Calculated properties

| compound | system | theory | remark | base-10 logarithm of the per-bond Eyring rate in s⁻¹ at 80 °C and an etchant concentration of 1 mol L⁻¹ |
|---|---|---|---|---|
| wet chemical oxidation of the Ge-Si bond in SiGe (cluster model GeH(SiH$_3$)$_2$-SiH$_3$) by ClO⁻ in water | stepwise oxidative pathway, 1 M etchant, 3 added explicit waters | r2SCAN-D4/SMD//B3LYP-D4 | this method missed its lab check; the change with temperature is unreliable; only the oxidant's O transfer was searched, and its Cl transfer may be much faster; ωB97M-V's barriers for Ge and SiGe are far above those from measured etch rates | 5.4 |